1. MgZn3Se4 [Pm]: r²SCAN static relative permittivity 9
2. Ga2Al4N3As3 [Cm]: LDA mean atomic volume 16 Å3/atom
3. Sr2CuGe [R3m]: r²SCAN bulk resistivity at room temperature 48 μΩ·cm
4. SrTiF5 [C2/c], external pressure of 1.5 GPa: HSE lowest zone-center optical phonon frequency (negative if imaginary) 30.65 cm-1